| Formula | System | Method | Remark | ¹⁷O quadrupole coupling constant (C_Q) [MHz] |
|---|---|---|---|---|
| amorphous-phase InGaZnO₄ | O atom (bonded to 3 Ga; 3.78 Å from the defect) at interstitial H (charge -1; as H on metal; nearest metals In at 2.1 Å, In at 2.1 Å, Zn at 2.7 Å, Ga at 2.7 Å and In at 2.7 Å) | LAK on r²SCAN geometries | such values missed their lab check; a learned potential made the glass; usually not the lowest form at this charge | 4.97 |